## molybdenum (space group Im-3m), unsupported (100) film with a thickness of 1.1 nm, made, 7-atomic-layer slab, ordered N adsorption on the top side at a coverage of 10.1 × 10¹⁴ atoms/cm²
PBEsol on rescaled r2SCAN geometries results
remark: this method missed its lab check on elements' work functions
work function Φ averaged over both faces: 3.83 eV